Computed values

- Be2CuAlTe4 (I-42m), at 1.5 GPa: PET-OMat-S (machine-learned potential) mean atomic volume 25 Å³/atom
- rhombohedral ZnMgSeTe (R3m, #160), -0.8% biaxial strain in the (0001) plane: DFT (r2SCAN) mean atomic volume 27 Å³/atom
- MgBe2SeS2 (Cc), -2.4% uniaxial strain along [001]: DFT (r2SCAN) mean atomic volume 18 Å³/atom
- cubic AlCu2Ru (F-43m, #216): PET-OMat-S (machine-learned potential) (remark: without LO-TO splitting) top zone-centre optical mode 301 cm⁻¹
- orthorhombic SnCdCu2S2Te2 (Fmm2, #42), at 2 GPa: DFT (r2SCAN) lowest zone-centre optic mode frequency (negative when imaginary) 43.09 cm⁻¹
- monoclinic Pt2Co3Fe (P2/m, #10): PET-OMat-S (machine-learned potential) (remark: without LO-TO splitting) top zone-centre optical mode 263 cm⁻¹
- monoclinic Pt10TaHf (C2/m, #12), -3% biaxial strain in the (001) plane: HSEsol calculated band gap 0.0 eV
- tetragonal PtMn3C (P-4m2, #115): hybrid DFT (HSE06) (remark: doubtful) DOS within ~0.4 eV of E_F 0.291 states/eV per atom, largest local magnetic moment (spin contribution) 3.762 Bohr magnetons